Calculated properties

formula  system  functional  remark  upper limit of log10 k∞ (k∞ in s⁻¹) at 200 °C  upper limit of log10 k∞ (k∞ in s⁻¹) at 300 °C  upper limit of log10 k∞ (k∞ in s⁻¹) at 400 °C
gas-phase reaction SnF4(NH3) → SnF4 + NH3  -  a collision-limit estimate on ωB97M-V//PBE0-D3(BJ)  not checked against measurements  4.3  6.5  8.0
gas-phase reaction As(OMe)3 → As(OMe)2 + OMe  -  a collision-limit estimate on PBE0-D3(BJ)  not checked against measurements  -14.6  -8.8  -4.6
the gas-phase reaction Ga(triaz) → Ga + triaz  triaz: 1,3-diisopropyltriazenido  a collision-limit estimate on CCSD(T)//PBE0-D3(BJ)  not checked against measurements; the program warned about an electronic state  -23.5  -16.4  -11.4
the gas-phase reaction [SnMe2]2 → 2 SnMe2  -  a collision-limit estimate on ωB97M(2)//PBE0-D3(BJ)  not checked against measurements  4.2  6.6  8.3
the gas-phase reaction HfCl3(NH2) → HfCl3 + NH2  -  a collision-limit estimate on PBE0-D3(BJ)  not checked against measurements  -30.8  -22.5  -16.7
gas-phase reaction ZnCpCl → ZnCl + Cp  -  a collision-limit estimate on ωB97M(2)//PBE0-D3(BJ)  not checked against measurements  -13.4  -7.7  -3.7
gas-phase reaction YCl2(NCO) → YCl2 + NCO  -  a collision-limit estimate on ωB97M(2)//PBE0-D3(BJ)  not checked against measurements  -38.3  -28.4  -21.5
gas-phase reaction TaCl4(OEt) → TaCl3(OEt) + Cl  -  a collision-limit estimate on r2SCAN-D4//PBE0-D3(BJ)  not checked against measurements  -25.8  -18.3  -13.1
gas-phase reaction B(CF3)Cl2 → BCl2 + CF3  -  a collision-limit estimate on PBE0-D3(BJ)  not checked against measurements  -25.1  -17.5  -12.1
gas-phase reaction [BaMe2]2 → 2 BaMe2  -  a collision-limit estimate on CCSD(T)//PBE0-D3(BJ)  not checked against measurements  -2.4  1.4  4.1
gas-phase reaction SI2 → SI + I  -  a collision-limit estimate on PBE0-D3(BJ)  not checked against measurements; spin-orbit coupling is treated only roughly  -1.3  1.7  3.7
gas-phase reaction CuCp(NMe3) → CuCp + NMe3  -  a collision-limit estimate on PBE0-D3(BJ)  not checked against measurements  0.9  3.8  5.8
gas-phase reaction [In(NH2)3]2 → 2 In(NH2)3  -  a collision-limit estimate on ωB97M-V//PBE0-D3(BJ)  not checked against measurements  -2.5  1.3  4.0
gas-phase reaction GaH2(NH2) → GaH2 + NH2  -  a collision-limit estimate on PBE0-D3(BJ)  not checked against measurements  -23.9  -16.6  -11.5
gas-phase reaction Cr(CO)5(py) → Cr(CO)4(py) + CO  py: pyridine  a collision-limit estimate on ωB97M(2)//PBE0-D3(BJ)  not checked against measurements  1.3  4.4  6.5
gas-phase reaction AlCl2(hmds) → AlCl2 + hmds  hmds: bis(trimethylsilyl)amido  a collision-limit estimate on CCSD(T)//PBE0-D3(BJ)  not checked against measurements  -31.9  -22.7  -16.3